formula, symmetry, method, remark, calculated band gap [eV]
BaSrCaWO6, No. 216, hybrid DFT (HSE06), -, 4.27
Rb2Tl2HgBr6, C2/m, hybrid DFT (HSE06), -, 2.76
LiSrTiF6, Cc, r²SCAN+U, -, 2.10
Ba2NiPoO6, No. 12, hybrid DFT (HSE06), -, 2.09
K2Na2Eu4Nb2O13, C2/c, hybrid DFT (HSE06), -, 3.25
Rb2PbSi2O7, No. 15, hybrid DFT (HSE06), -, 3.72
Sr3Au6Sn2Si, No. 164, hybrid DFT (HSE06), -, 0.00
Li2RhSi2, R-3m, DFT (r2SCAN), -, 0.00
Ni2GaSe2S, No. 9, hybrid DFT (HSE06), -, 0.83
AuRhSnSe3, No. 63, hybrid DFT (HSE06), -, 0.00
RbKTcCl6, P-31c, hybrid DFT (HSE06), -, 3.40
Sc2NiPtSb2, Pm, DFT (r2SCAN), -, 0.24
Sc6BBi2, No. 225, DFT (r2SCAN), -, 0.00
V3AsTe3, No. 176, DFT (r2SCAN), -, 0.32
Ba3Al2Se6, No. 15, hybrid DFT (HSE06), -, 3.49
Na4Sc3VO8, No. 166, hybrid DFT (HSE06), -, 3.05
CaBiO2I, No. 63, hybrid DFT (HSE06), -, 3.77
Hf6PtSn2, P-62m, DFT (r2SCAN), -, 0.00
PrOs4B4, No. 86, DFT (r2SCAN), 4f levels left out, 0.00
Sn4Te3S, R-3m, hybrid DFT (HSE06), -, 0.00
Na3AsOS3, Cmc21, hybrid DFT (HSE06), -, 3.40
Sr7O(BO3)4, No. 15, hybrid DFT (HSE06), -, 5.77
U2VSe6, No. 12, hybrid DFT (HSE06), -, 0.00
delta-Sb2Te, -, hybrid DFT (HSE06), -, 0.00
Ca2Pt3O8, No. 12, DFT (r2SCAN), -, 1.74
BaCaYSbO6, No. 216, DFT (r2SCAN), -, 4.45
CsNa(NH2)2, No. 154, hybrid DFT (HSE06), -, 3.31
BaPb2Ti2O7, No. 155, hybrid DFT (HSE06), -, 4.25
MgPtSc2O6, No. 148, hybrid DFT (HSE06), -, 3.97
Cs2Zn(SO4)2·6H2O, P21/c, hybrid DFT (HSE06), -, 6.76
RaSr3Br8, No. 139, hybrid DFT (HSE06), -, 5.32
C7H16N6O3, No. 2, hybrid DFT (HSE06), -, 4.03